At the HSE06 level, an O vacancy with added H and OH near the interface of SiO2 on the polar faces of 4H-SiC (0.9 Å into the amorphous SiO2 from interface 1, the Si face, (0001), of 4H-SiC against SiO2) (remark: one site in one model) shows a net spin magnetic moment in charge state +2 of 0.00 μB.
According to r2SCAN, a free-standing 2.85 nm thick (001) film of TaP (I41md) (20 atomic layers, unlike faces with the top one Ta-terminated) (remark: not checked against measurements; magnetic here, unlike the bulk, perhaps spuriously) has a formation energy per atom relative to the parent bulk crystal at 0 K of 0.178 eV per atom and an excess energy normalized by the nominal surface area at 0 K of 2.58 J/m².
At the rev-vdW-DF2 level, the reaction Ti(N(CH3)2)Cl2* → Ti(N(CH3)2)Cl* + Cl* on Si/Ti-terminated C54-TiSi2(131) (axes a < b < c) (remark: this method puts whole depositions too far uphill) shows a reaction energy at infinite separation of the adsorbed species of 0.01 eV.
According to HSE06 on r2SCAN geometries, a Ga atom (bonded to 4 O; 3.16 Å from the defect) at interstitial H (charge +1; as a hydroxyl; nearest metals Ga at 2.4 Å, In at 2.6 Å, Ga at 3.1 Å, Ga at 3.2 Å and In at 3.2 Å) in a-InGaO (In:Ga = 1:2) (remark: such values missed their lab check; a learned potential made the glass; includes a lasting rearrangement of the glass) has a ⁷¹Ga C_Q of 14.3 MHz.